First-principles data

Calculations on an F atom (bonded to C, and to Ti of the surface) of intact adsorbed CH3F on TiN(100) (clean surface) (adsorption density 0.86 nm⁻²) with r2SCAN+rVV10 yield a F–C bond length of 1.41 Å, a F–Ti bond length to the surface of 2.33 Å and a Δz above the uppermost heavy atom of the adsorbate-free surface of 2.2 Å.
With PBEsol ΔSCF on r2SCAN+rVV10 geometries, we obtain for a surface O atom (bonded to C of the adsorbate; 2.3 Å above the adsorbate-free surface's top heavy atom) beside reacted Cr(CO)6 (split into C4CrO4 (on Ir), CO2 (with O from the slab, with no bond to the surface) and CO (on Ir)) on 0.25 ML O(fcc)/Ir(111)-(2×2) (adsorption density 0.98 nm⁻²) (remark: its lab check passed, but had no case like this; other products may be lower) an O 1s binding energy (referenced to the Fermi level, calibrated to one measured line) of 533.38 eV.
Calculations on Zr diffusion along the Σ = 5 symmetrical [001] tilt boundary on the (310) plane in body-centred cubic Mo with RPBE (remark: the same calculation in r2SCAN missed its lab check; may depend on the cell's width) yield a diffusion barrier of the Zr interstitial or interstitialcy along [001] of 0.90 eV and a diffusion barrier of the Zr interstitial or interstitialcy along [1-30] of 2.61 eV.
With HSE06 on r2SCAN geometries, we obtain for an O atom (bonded to 1 Ga and 3 Zn; 2.91 Å from the defect) at interstitial H (charge -1; as H on metal; nearest metals Zn at 1.6 Å, Zn at 1.7 Å, Zn at 2.9 Å, Zn at 3.1 Å and Zn at 3.2 Å) in amorphous multicomponent oxide with In, Ga and Zn cations in a mole ratio of 1:3:6 (remark: such values missed their lab check; a learned potential made the glass; usually not the lowest form at this charge; includes a lasting rearrangement of the glass) a ¹⁷O quadrupolar coupling constant C_Q of 1.93 MHz.
Calculations on Cu(iPr-amd) adsorbed on Al-terminated θ-CuAl2(001) precovered with 0.5 iPr-amd per nm² (1.83 nm² cell, iPr-amd: N,N'-diisopropylacetamidinate) with RPBE//rev-vdW-DF2 (remark: the same calculation in rev-vdW-DF2 missed its lab check on clean surfaces) yield an E_ads (negative if bound) of -2.65 eV and an adsorption energy penalty vs. the clean surface (positive = weaker binding) of 0.22 eV.
With r2SCAN+rVV10, we obtain for pristine 4H-SiC(11-20) slab after HCl adsorption at 3.7 per nm² (surface unit cell of 1.07 nm²) a mean QTAIM (Bader) atomic charge in the starting surface, surface C subsequently bonded to 1 added H of -2.78 e, a q_C from Bader analysis, averaged over surface C with 1 bonded added H, after modification of -2.24 e, an avg. C-Si back bond length, surface before modification, intact bonds, surface C with 1 added H of 1.799 Å and a mean bond distance from surface C carrying 1 added H to its back-bonded Si neighbors, intact bonds, after modification of 1.859 Å.
With binary-encounter-Bethe (BEB) theory on Hartree-Fock orbitals with an ωB97M-V threshold, we obtain for gaseous LaCl2(OtBu) (name: (tert-butoxo)dichlorolanthanum) (remark: not checked against measurements) a total electron impact ionisation cross-section at 10 eV of 0.0140 Å², a total electron impact ionisation cross-section at 12 eV of 0.384 Å², a total electron impact ionisation cross-section at 15 eV of 2.91 Å², a total electron impact ionisation cross-section at 20 eV of 8.11 Å², a total electron impact ionisation cross-section at 30 eV of 15.2 Å² and a total electron impact ionisation cross-section at 50 eV of 21.5 Å².
With PBE0-D3(BJ)/SMD//B3LYP-D4, we obtain for the wet-etch reaction in which liquid water breaks the Ge-Ge bond of germanium modeled as a Ge(GeH3)(OH)2-GeH3 cluster (1 additional explicit water molecule(s), neat water, direct mechanism without adduct) (remark: this method missed its lab check; ωB97M-V's barriers for Ge and SiGe are far above those from measured etch rates) a Gibbs free energy barrier at 25 °C (largest rise from the reactants or any preceding minimum) of 152.0 kJ/mol and a common logarithm of the transition-state theory (TST) rate per bond per second in pure water at 25 °C of -13.8.